When Li$_{3}$Au$_{4}$ [#71] is calculated with r²SCAN, the volume is 15.5 Å³/atom.